Calculated properties

amorphous indium gallium oxide with an atomic In:Ga ratio of 1:5, Ga atom (bonded to 4 O; 3.91 Å from the defect) at an O vacancy (charge +2; the missing O was bonded to 1 In and 2 Ga; nearest metals Ga at 2.5 Å, In at 2.7 Å, In at 3.4 Å, Ga at 3.6 Å and Ga at 3.7 Å)
functional: r2SCAN meta-GGA
remark: such values missed their lab check; a learned potential made the glass; includes a lasting rearrangement of the glass
quadrupole coupling C_Q of ⁷¹Ga: 22.5 MHz
field-gradient asymmetry η: 0.75

2H-molybdenum(IV) sulfide, Ta–H complex (Ta_{Mo}–H_{i}), 2H polytype, at the measured lattice, charge 0, C2v symmetry, local vibrational mode: the highest of 4
functional: r2SCAN meta-GGA
share of the mode's kinetic energy (on the defect's H): 0.99
angle of the motion from the c axis (for the defect's H): 90 degrees

amorphous SiO2 with 4.1 F per nm², etch step (*O)2SiF2 + CF2(g) → (*O)SiF2-CF2-*O (CF2 inserting into the Si-O back bond; once the site has reacted with 1 HF), at a site with one Si that starts bonded to F at 1.56, F at 1.57, O at 1.60 and O at 1.60 Å, whose 1.60 Å bond breaks, 1.45 nm² cell
functional: r²SCAN+rVV10
remark: one patch of a glass that a learned potential made; one site of one small amorphous model; the surface is metastable, as it has a lower form
zero-point correction to the activation barrier (from the adsorbed state): 0.04 eV
zero-point correction to the transition-state energy (relative to the separated reactants): 0.07 eV
zero-point correction to the adsorption energy before reaction: 0.03 eV
zero-point correction to the reaction energy (from the separated reactants to the product): 0.12 eV

shorted FeCAP made of (001)-oriented Pca21 HfO2 and W(110) electrodes, 8 cation planes thick, bcc W strained to fit the film, abrupt single-domain model, polarization counted from cubic fluorite, with 1/2 N added for each outermost cation at its top interface, polarized away from the top interface
functional: PBEsol on r²SCAN+rVV10 geometries
remark: not checked against measurements
out-of-plane electric field in the film (negative if it opposes the polarization): 2.2 MV/cm

amorphous indium zinc oxide with an atomic In:Zn ratio of 1:5, In atom (bonded to 5 O; 3.38 Å from the defect) at an O vacancy holding two H (charge 0; as two H on metals; the missing O was bonded to 4 Zn; nearest metals Zn at 1.9 Å, Zn at 1.9 Å, Zn at 2.3 Å, Zn at 2.4 Å and Zn at 3.1 Å)
functional: r2SCAN meta-GGA
remark: such values missed their lab check, which had only other elements; a learned potential made the glass
quadrupole coupling C_Q of ¹¹⁵In: -154 MHz
field-gradient asymmetry η: 0.87

amorphous indium zinc oxide (1:2 In:Zn) with one O replaced by Cl, at an O site originally bonded to Zn at 2.02 Å, Zn at 2.04 Å, In at 2.09 Å, In at 2.16 Å
functional: HSE06 hybrid DFT
remark: a learned potential made the glass; not checked against measurements; one site in one model
Fermi level, counted upwards from the conduction band minimum, at which the ion takes two electrons and parts into a neutral O vacancy and a distant ion (charge +1): 0.38 eV

indium gallium zinc oxide (InGaZnO4) (P2/m), Re at the Ga position (Re_{Ga}), Ga and Zn ordered in rows, charge +1, spin 3/2, about C1 symmetry, nucleus: In with 6 O at 2.13 to 2.25 Å, 3.7 Å from the atom with the most spin
functional: HSE06 hybrid DFT
remark: the isotropic part lacks core polarization
principal ¹¹⁵In hyperfine value (smallest in size): 25.8 MHz
principal ¹¹⁵In hyperfine value (middle in size): 25.9 MHz
principal ¹¹⁵In hyperfine value (largest in size): 30.1 MHz

a Ge vacancy near the interface of GeO2 on Ge(001), 2.1 Å into the Ge from interface 1, at a site bonded to 4 Ge
functional: r2SCAN meta-GGA
remark: one site in one model; the defect moves or rebonds away from this site; includes a wider rearrangement of the stack; not converged with the cell's size; the same calculation in HSE06 missed its lab check
effective correlation energy U (charge 0): 0.69 eV
effective correlation energy U (charge -1): 0.20 eV
effective correlation energy U (charge -2): 1.16 eV